Computed values

* gas-phase dissociative electron attachment e⁻ + HfMe(NMe2)2 → Hf(NMe2)2⁻ + CH3: B2GP-PLYP-D3(BJ)//ωB97X-D3(BJ) (remark: not checked against measurements) thermochemical onset at 0 K 2.97 eV
* gas-phase dissociative ionization e⁻ + Zr(NH2)(NMe2) → Zr(NH2) + NMe2⁺ + 2 e⁻: CCSD(T)//ωB97X-D3(BJ) (remark: not checked against measurements; a ground state's spin is unsure; the ion is taken intact, though it has a lower isomer) thermochemical onset at 0 K 12.74 eV
* the gas-phase dissociative ionization e⁻ + GeH2(SMe2) → GeH2 + Me2S⁺ + 2 e⁻: r2SCAN-D4//ωB97X-D3(BJ) (remark: not checked against measurements) thermochemical onset at 0 K 9.54 eV
* dipolar dissociation (DD) channel e⁻ + SiF₃(SH) → [SH]⁻ + [SiF₃]⁺ + e⁻ (gas phase): r2SCAN-D4//ωB97X-D3(BJ) (remark: not checked against measurements) thermochemical onset at 0 K 11.01 eV
* the gas-phase ion-pair formation e⁻ + TaCl3Br → TaCl2Br⁺ + Cl⁻ + e⁻: B2GP-PLYP-D3(BJ)//ωB97X-D3(BJ) (remark: not checked against measurements) thermochemical onset at 0 K 8.31 eV
* gas-phase DEA reaction IrOF + e⁻ → IrF⁻ + O: PBE0-D3(BJ)//ωB97X-D3(BJ) (remark: not checked against measurements) thermochemical onset at 0 K 3.90 eV
* gas-phase dissociative ionization e⁻ + Ir(MeCp)(C2H4)2 → Ir(C2H4)2 + MeCp⁺ + 2 e⁻: r2SCAN-D4//ωB97X-D3(BJ) (remark: not checked against measurements; a ground state's spin is unsure) thermochemical onset at 0 K 11.39 eV
* the gas-phase dissociative ionization e⁻ + ZrCpCl2 → ZrCpCl + Cl⁺ + 2 e⁻: ωB97M-V//ωB97X-D3(BJ) (remark: not checked against measurements) thermochemical onset at 0 K 18.16 eV
* gas-phase dissociative ionization e⁻ + GeMeCl2 → GeCl2 + CH3⁺ + 2 e⁻: PBE0-D3(BJ)//ωB97X-D3(BJ) (remark: not checked against measurements) thermochemical onset at 0 K 11.30 eV
* AsH₃⁺ + BH₂ + 2e⁻ fragmentation channel of gas-phase BH₂(AsH₃) under electron impact: r2SCAN-D4//ωB97X-D3(BJ) (remark: not checked against measurements; the neutral has a lower form) thermochemical onset at 0 K 10.94 eV
* electron-impact ion-pair formation from gas-phase Si(CF₃)F₂ producing SiF₂⁻ and CF₃⁺: r2SCAN-D4//ωB97X-D3(BJ) (remark: not checked against measurements) thermochemical onset at 0 K 10.19 eV
* gas-phase dissociative ionization e⁻ + TaCl4(OtBu) → TaCl4⁺ + OtBu + 2 e⁻: r2SCAN-D4//ωB97X-D3(BJ) (remark: not checked against measurements) thermochemical onset at 0 K 11.25 eV